## In1 Ta4 in I4/m, (001) slab, 5.2 Å film
HSE06 results
remark: doubtful: it includes the strain energy of another functional's geometry
surface energy: 2.61 J/m2

## Mo3 S2 Se4, As on the S site (As_S) (site 2 of 2) in a sheet, 16.7% As
r2SCAN results
net spin moment of the cell: 1 μB
largest spin moment on one atom: 0.154 μB

## Al4 Ga2 N5 P1 in C2
PBEsol results
remark: doubtful: the cell and its end members may not have kept one structure
energy of mixing from Al2GaP3 and Al2GaN3 in the Immm structure: 220.2 meV/atom

## Al1 Ir2 Ti1 in I4/mmm, Ru on the Ir site (Ru_Ir), 1 in 16
MVS results
density of states within about 0.4 eV of the Fermi level: 0.271 states/eV per atom